| compound | space group | case | functional | remark | result |
|---|---|---|---|---|---|
| Cu3AsS4 | Pmn21 | - | r²SCAN with HSE06 band edges | - | p type limit above valence band -1.13 eV; n type limit below conduction band 0.42 eV |
| Au2MgF8 | C2/m | - | HSE06 hybrid DFT | - | theoretical layer band gap 4.16 eV |
| C12H18Br4 | Cc | - | r²SCAN+rVV10 with HSE06 band edges | - | n type limit below conduction band 2.82 eV |
| VMgBiO5 | P2_1/c | F substituting for O (F_O), crystallographic site 4e, x/a = 0.24, y/b = 0.03, z/c = 0.98 | r²SCAN with HSE06 band edges | further charges may be stable | unpaired electrons (charge +1) 0.00; unpaired electrons (charge 0) 1 |